Calculated properties

In experiments on SiC (6H, P63mc), the band gap is 2.9 eV (298 K). Calculations on 27R-SiC [R3m] with r²SCAN yield a calculated band gap of 2.4 eV.
Calculations on BaTlPb2 [P4/mmm, tetragonal] with r²SCAN yield a volume of 33 Å³ per atom.
Calculations on SrGeTeO6 [P312] (temperature: 300, mass of: Sr, mass: 207.2) with Boltzmann equation in r2SCAN, with Sr's mass set to 207.2 yield a share of the lattice thermal conductivity that is tunnelling between modes at 300 K by the Boltzmann equation in r2SCAN, with one element's mass changed of 2.32 %, a share of the heat-carrying phonons' scattering that is by four-phonon collisions at 300 K by the Boltzmann equation in r2SCAN, with one element's mass changed of 5.9 %, a free path beyond which half of the heat is carried at 300 K by the Boltzmann equation in r2SCAN, with one element's mass changed of 23.0 nm, a lattice thermal conductivity along a at 300 K by the Boltzmann equation in r2SCAN, with one element's mass changed of 10.44 W/(m K), a lattice thermal conductivity along b at 300 K by the Boltzmann equation in r2SCAN, with one element's mass changed of 10.44 W/(m K) and a lattice thermal conductivity along c at 300 K by the Boltzmann equation in r2SCAN, with one element's mass changed of 5.05 W/(m K).
Calculations on usovite-type Ba2CaCoV2F14 with r2SCAN+U yield a free path beyond which half of the heat is carried at 300 K by the Boltzmann equation in r2SCAN+U of 10.9 nm and a share of the heat-carrying phonons' scattering that is by four-phonon collisions at 300 K by the Boltzmann equation in r2SCAN+U of 11.9 %.
With r²SCAN, we obtain for a (0 1 1)-oriented HfIrZn surface [Cmcm, orthorhombic] a work function of 3.9 eV.
With Meep, on r2SCAN, we obtain for LaScPt [P4/nmm, tetragonal] a contrast of the mask's dense lines of 93.0 % and a mask's difference in best focus between two pitches of 12.0 nm.
Calculations on ZrTi2C [Cmmm, orthorhombic] with G₀W₀@r2SCAN yield a lifetime of electrons at 2 eV by G0W0 of 4.4 fs, an inelastic mean free path of electrons at 2 eV by G0W0 of 1.5 nm, an inelastic mean free path of electrons at 5 eV by G0W0 of 0.3 nm, a lifetime of holes at 2 eV by G0W0 of 2.6 fs and an inelastic mean free path of holes at 2 eV by G0W0 of 0.68 nm.
Calculations on NaSn5 [P-421m, tetragonal] with Eliashberg theory (on r2SCAN's linear response, with PBEsol's spin-orbit correction) yield a Sommerfeld coefficient γ in r2SCAN, with any correction for spin-orbit coupling of 3.64 mJ/(mol K²), a superconducting temperature by anisotropic Eliashberg theory in r2SCAN, with any correction for spin-orbit coupling of 1.6 K, an electron-phonon coupling λ in r2SCAN, with any correction for spin-orbit coupling of 0.54, a superconducting temperature by isotropic Eliashberg theory in r2SCAN, with any correction for spin-orbit coupling of 0.9 K, a London penetration depth without defects in r2SCAN, with any correction for spin-orbit coupling of 58 nm and a coherence length without defects in r2SCAN, with any correction for spin-orbit coupling of 1078 nm.
With r2SCAN+rVV10, we obtain for MgZn7Te8 [F-43m] an energy of formation of -0.6 eV per atom.
Calculations on NaCl-type BaPo with r2SCAN+rVV10 yield a bulk modulus of 29 GPa.
Calculations on Mg5Se4S [Immm] with r²SCAN yield a volume of 20 Å³ per atom.
Calculations on BiGe4Te5 [R-3m, rhombohedral] with r²SCAN yield a calculated band gap of 0.0 eV.